{"compound": "La4BiSbTe2", "space_group": "P2/m, #10", "method": "r²SCAN+rVV10", "second-order elastic constant C11 [GPa]": 95.7, "second-order elastic constant C12 [GPa]": 29.6, "second-order elastic constant C13 [GPa]": 45.5, "second-order elastic constant C22 [GPa]": 98.4, "second-order elastic constant C23 [GPa]": 46.3, "second-order elastic constant C33 [GPa]": 81.6}
{"compound": "Ba2Cu2O3", "space_group": "C2/m, #12", "method": "r2SCAN", "second-order elastic constant C11 [GPa]": 103, "second-order elastic constant C12 [GPa]": 35.5, "second-order elastic constant C13 [GPa]": 62.1, "second-order elastic constant C22 [GPa]": 71.3, "second-order elastic constant C23 [GPa]": 33.2, "second-order elastic constant C33 [GPa]": 64.8}